First-principles data

formula	symmetry	method	result
rock-salt ScS	-	DFT-PBEsol	Allen–Dynes logarithmic average frequency 18.1 meV; λL (clean limit) 38 nm; superconducting coherence length in the clean limit 100 nm; relative width of the superconducting gap distribution on the Fermi surface 57 %; λep⟨(ħω)²⟩ 329 meV²
ordered Cs0.75Rb0.25Ag	Im-3m, no. 229	DFT-HSE06	calculated electronic band gap 0.0 eV
Ga5Pd4Li7	P-43m, no. 215	DFT-r2SCAN	density 6.12 g/cc; energy above the convex hull of competing phases 5 meV atom⁻¹; cohesive energy 3.15 eV atom⁻¹; D(EF) 0.35 per eV per atom
VCsOF4	P21/c, no. 14	r²SCAN+rVV10	density 3.93 g/cc; energy above the convex hull of competing phases -70 meV atom⁻¹; cohesive energy 4.84 eV atom⁻¹
Th2Tl3NaTe6	C2/m, no. 12	r²SCAN+rVV10	frequency of the softest optical mode at the Brillouin-zone center 35 cm⁻¹; highest optical phonon frequency for q → 0 including the nonanalytic term 165 cm⁻¹
ZnCsSb2	P21/c, no. 14	DFT-HSE06	calculated minimum direct band gap 1.46 eV
Lu3Ni3Pb2	Cmcm	r²SCAN+rVV10	net spin moment 0.0 Bohr magnetons per atom
AlBe2Pd2Sc	Cmmm, no. 65	DFT-PBEsol	Allen–Dynes logarithmic average frequency 21.1 meV; λL (clean limit) 45 nm; superconducting coherence length in the clean limit 118 nm; relative width of the superconducting gap distribution on the Fermi surface 70 %; λep⟨(ħω)²⟩ 437 meV²